Computed values

Q: What does HSE06 give for ordered NaIn0.5Ga0.5Te2 [I-42m, #121]?
A: The enthalpy of formation is -0.68 eV/atom.

Task: estimate the GGA-PBEsol result for SrPdRhGe2 [I-4m2, #119].
Answer: lowest optical phonon frequency at Γ (imaginary shown as negative) 114.1 cm⁻¹, basal-plane ρe-ph at 300 K 30.12 uOhm cm, phonon-limited resistivity along the c axis at 300 K 27.59 uOhm cm, λe-ph 0.429 and electron mean free path λ (300 K) 5.235 nm